formula	symmetry	case	method	remark	result
YB4	P4/mbm	interstitial Al	r²SCAN	-	binding energy of one added Al atom -5.31 eV; voltage for one added Al atom -1.77 V; volume that one added Al atom takes up 13.4 Å³; change of the cell's net moment with one Al atom added 0.26 μB
YMg$_{4}$Pd	Pmma	interstitial Al atom (Al$_{i}$)	r²SCAN	with one Pd atom pushed out of its site, with the framework broken	binding energy of one added Al atom -0.56 eV
Fe$_{5}$Ga	Cmmm	interstitial Al atom (Al$_{i}$)	r²SCAN	with one Fe atom pushed out of its site, with the framework broken	binding energy of one added Al atom -3.38 eV
Hf$_{2}$InN	P6$_{3}$/mmc	interstitial Al atom (Al$_{i}$)	r²SCAN	-	binding energy of one added Al atom -2.89 eV; voltage for one added Al atom -0.96 V; volume that one added Al atom takes up 13.6 Å³; change of the cell's net moment with one Al atom added 0.00 μB
Cd2TeSe	P-4m2	interstitial Al	r2SCAN+rVV10	-	binding energy of one added Al atom -2.74 eV; voltage for one added Al atom -0.91 V; volume that one added Al atom takes up 24.9 Å³; change of the cell's net moment with one Al atom added 0.00 μB
YCo(CN)6	P63/mmc	interstitial Al	r²SCAN	-	binding energy of one added Al atom -2.80 eV; voltage for one added Al atom -0.93 V; volume that one added Al atom takes up 2.7 Å³; change of the cell's net moment with one Al atom added 1 μB
In$_{2}$AsP	P$\bar{4}$m2	interstitial Al atom (Al$_{i}$)	r2SCAN+rVV10	with one In atom pushed out of its site, sensitive to the k-mesh, may include the filling of a band, with the framework broken	binding energy of one added Al atom -2.80 eV
orthorhombic gadolinium molybdate	-	interstitial Al atom (Al$_{i}$)	r²SCAN	-	binding energy of one added Al atom 0.82 eV; voltage for one added Al atom 0.27 V; volume that one added Al atom takes up -8.9 Å³; change of the cell's net moment with one Al atom added 3 μB